| Compound | Symmetry | System | Method | Remark | Result |
|---|---|---|---|---|---|
| LuTeH | P6̄m2 | (112̄0) surface, 9.6 Å thick film | r²SCAN | - | E_vac − E_CBM 3.3 eV |
| Bi3Se3O | P63/m | - | r²SCAN | doubtful | density of states N(E) averaged over approximately EF ± 0.4 eV 0.306 states/eV per atom |
| ordered In₀.₂Ga₀.₈As | Cm | (010) surface, 4.1 Å thick film | HSE12s | - | VBM depth below vacuum 5.7 eV |
| RhTeCl | - | neutral chlorine-on-tellurium antisite defect (ClTe) in a sheet, calculated in a cell of 36 atoms | r²SCAN | - | thickness d from the bottommost to the topmost atom 2.774 Å; average outward displacement of the defect's nearest neighbors 0.001 Å; largest host-atom relaxation distance 0.218 Å |
| LuY₂Fe₆Co₃ | R3̄m | - | SevenNet-0 (machine-learned potential) | - | B0 96 GPa |
| SrCuS₂ | Cmcm | - | r²SCAN | - | density of states N(E) averaged over approximately EF ± 0.2 eV 0.143 states/eV per atom |
| Fe₃Pt | I4/mmm | (100) surface, 9.1 Å thick film | HISS | - | calculated energy band gap 0.0 eV |
| BaPtAuBiSb | P2₁/m | - | r²SCAN | - | density of states N(E) averaged over approximately EF ± 0.4 eV 0.337 states/eV per atom |
| MgHfAs | Fmmm | - | r²SCAN | - | atomic volume 20 Å³ per atom |
| Ti₂RuNi₂Al₅ | P4/mmm | (110) surface, 4.1 Å thick film | PBEsol | - | density of states N(E) averaged over approximately EF ± 0.2 eV 0.775 states/eV per atom; spin polarization near the Fermi level -2.86 %; maximum local spin moment 0.654 μ_B |
| MgZn₂ | C2/c | (001) surface, 7.2 Å thick film | LDA | - | density of states N(E) averaged over approximately EF ± 0.2 eV 0.300 states/eV per atom |
| CaPb4TeSe4 | I4/m | - | SG4 | - | harmonic average of the effective mass of holes over crystal directions 0.251 m_e |